We ran r²SCAN on a neutral N interstitial (Nᵢ) in Hf₂N (Pnnm, #58) (calculated in a cell of 24 atoms) and found that its maximum host-atom displacement is 0.106 Å.
When the (110) surface of Ti2Ga3 (P4/m) (13.2 Å film) is calculated with BEEF-vdW (remark: doubtful: it includes the strain energy of another functional's geometry), the E_surf is 1.9 J m⁻².
When As on the Ge site (As_Ge) in Co₄Ga₃Ge (R3, #146) (sublattice concentration 1/4) is calculated with PBEsol+DMFT, the maximum long-time d-shell magnetic moment in the paramagnetic phase is 0.346 μB and the maximum short-time (τ = 0) d-shell moment is 1.417 μB.
When a (0001) slab of Ta₂WCo₉ (P3̄m1, #164) (film thickness 18.6 Å) is calculated with r²SCAN (remark: doubtful: it includes the strain energy of another functional's geometry), the E_surf is 3.0 J m⁻².
When neutral antisite Ni on the Cr sublattice (Ni_Cr) in L12 CrNi₃ (Pm3̄m, #221) (calculated in a cell of 32 atoms) is calculated with GGA-PBEsol, the density of electronic states g(E) within roughly 0.4 eV on either side of the Fermi level is 1.345 states/eV per atom, the electron spin polarization in an energy window around EF is 52.74 %, the total spin moment ms of the cell is 11.99 μB and the largest atomic spin magnetic moment is 1.996 μB.
When Ru₂Ni₂Cu₃ (R3m, #160) is calculated with optB86b-vdW, the density of electronic states g(E) within roughly 0.4 eV on either side of the Fermi level is 1.058 states/eV per atom.
We ran HSE12s on a (100) slab of TaNi₅ (C2/m, #12) (film thickness 7.6 Å) and found that its WF is 4.5 eV.
We ran vdW-DF3-opt2 on Mg₃Pt₁₂Ag (P4/mmm, #123) and found that its density of electronic states g(E) within roughly 0.4 eV on either side of the Fermi level is 0.784 states/eV per atom.
When Ge substituting for C in LuB2C (Pbam) (1 in 8) is calculated with PET-MAD-S 1.6 (machine-learned potential), the substitution energy is 3.2 eV.
We ran r²SCAN on a (112̄0) slab of BaCu₂In (R3̄m, #166) (film thickness 6.7 Å) and found that its density of electronic states g(E) within roughly 0.2 eV on either side of the Fermi level is 0.781 states/eV per atom.
When the (11-20) surface of KScO2 (P63/mmc) (8.0 Å film) is calculated with SG4, the ionization potential (IP) is 3.0 eV.
When ZnMoO4 (P2/c) is calculated with HSEsol, the calculated bandgap is 3.7 eV. When ZnMoO4 (P2/c) is measured, the band gap is 3.22 eV (wolframite).
We ran mBEEF on W on the Ta site (W_Ta) (15-fold site) in Ta₇Ir₆ (R3̄m, #166) (sublattice concentration 1/28) and found that its density of electronic states g(E) within roughly 0.4 eV on either side of the Fermi level is 0.784 states/eV per atom.
We ran GGA-PBEsol on Ti6Al2PN (C2/m) and found that its ΔEf is -0.8 eV per atom.
When La₂Ni₄AlP₃ (P4̄m2, #115) is calculated with PBEsol+DMFT, the maximum long-time d-shell magnetic moment in the paramagnetic phase is 0.081 μB and the maximum short-time (τ = 0) d-shell moment is 1.012 μB.
When a (110) slab of PbPo (Fm3̄m, #225) (film thickness 13.9 Å) is calculated with r2SCAN+rVV10, the electron affinity (EA) is 4.1 eV.